## N on Si's site near the interface of Si3N4 on Si(001), 4.3 Å into the Si from interface 1
TASK results
remark: one site in one model; shallow levels aren't counted
stable charge with the Fermi level at the VBM of Si: 1 e
stable charge with the Fermi level at the CBM of Si: -1 e

## rutile SnO2 (P42/mnm), Os on Sn's site, in its lowest form at each charge
DFT (r2SCAN) results
remark: not checked against measurements
relaxation volume (charge +2, Fermi level at the valence band top): -5.0 Å³
relaxation volume (charge +2, Fermi level at the conduction band bottom): 12.1 Å³
slope of the formation energy with tensile biaxial strain in the (001) plane (charge +2, Fermi level at the valence band top): 142 meV/%
slope of the formation energy with tensile strain under uniaxial stress along [100] (charge +2, Fermi level at the valence band top): 28 meV/%

## m-HfO$_{2}$, ($\mathrm{Ta_{Hf}}$–$\mathrm{S_{O}}$) defect complex, most stable geometry for each charge state
hybrid DFT (HSE06) results
remark: not checked against measurements
change in formation energy at a hydrostatic volume change of -1.5% (charge +1, Fermi level at the valence band top): 3 meV
change in formation energy at a hydrostatic volume change of +1.5% (charge +1, Fermi level at the valence band top): -45 meV
change in formation energy at -2% biaxial strain in the (001) plane (charge +1, Fermi level at the valence band top): 362 meV
change in formation energy at +2% biaxial strain in the (001) plane (charge +1, Fermi level at the valence band top): -388 meV
change in formation energy at -1% strain under uniaxial stress along [100] (charge +1, Fermi level at the valence band top): -41 meV
change in formation energy at +1% strain under uniaxial stress along [100] (charge +1, Fermi level at the valence band top): 30 meV

## V_As near the HfO$_{2}$/InAs(001) interface (In-terminated InAs), 1.9 Å into the InAs from interface 1, the upper cation-terminated (001) face of InAs against HfO$_{2}$, site bonded to 4 In
DFT (r2SCAN) results
remark: one site in one model; one charge is only metastable; the same calculation in HSE06 missed its lab check
transition level above valence band of InAs (+3/+2): 0.05 eV

## rhombohedral LaAlO3 (R-3c), Mn on Al's site, net spin 4 μB at charge 0 and 5 μB at charge -1
hybrid DFT (HSE06) results
remark: such barriers missed their lab check, and real ones can be far lower
Marcus capture barrier (electron capture at charge 0): 0.04 eV
Marcus capture barrier (hole capture at charge -1): 0.74 eV

## monoclinic ZrO$_{2}$ (P2$_{1}$/c), $\mathrm{Ir_{Zr}}$, q = -3
DFT (r2SCAN) results
remark: such values missed their lab check
initial-state O 1s binding-energy shift from the perfect crystal (one atom 2.0 Å from the defect's centre, the lower in value of 2 sorts there): -0.37 eV
initial-state O 1s binding-energy shift from the perfect crystal (one atom 2.0 Å from the defect's centre, the higher in value of 2 sorts there): -0.07 eV
initial-state O 1s binding-energy shift from the perfect crystal (one atom 2.2 Å from the defect's centre, the lower in value of 2 sorts there): -0.42 eV
initial-state O 1s binding-energy shift from the perfect crystal (one atom 2.2 Å from the defect's centre, the higher in value of 2 sorts there): -0.02 eV
initial-state O 1s binding-energy shift from the perfect crystal (one atom 2.6 Å from the defect's centre): -1.10 eV
initial-state O 1s binding-energy shift from the perfect crystal (one atom 2.7 Å from the defect's centre): -1.03 eV

## amorphous In-Ga oxide (In:Ga = 3:1), O atom (bonded to 1 In and 2 Ga; to 2 In and 2 Ga without the defect; 3.65 Å from the defect) at an O vacancy holding two H (charge +2; as one H on metal and a hydroxyl; the missing O was bonded to 3 In and 1 Ga; nearest metals Ga at 2.0 Å, In at 2.1 Å, In at 2.2 Å, In at 2.4 Å and In at 3.6 Å)
HSE06 on r2SCAN geometries results
remark: such values missed their lab check; a learned potential made the glass; the sign means little, as η is near 1
quadrupole coupling C_Q of ¹⁷O: 4.52 MHz

## uncovered (110) face of molybdenum, loss peak (mostly the C-H stretch of CH3 bonded to C; the higher in wavenumber of 2 such) in the infrared difference spectrum (after less before, reacting groups only, field normal to the surface, 20 cm-1 line width) of the step Et* + H* → C2H6 (earlier: C2H6 dissociates at a bond to H), 1.1 nm² surface cell
r2SCAN+rVV10 results
remark: such values missed their lab check in r2SCAN+rVV10; the product may have lower forms
harmonic wavenumber: 3039 cm-1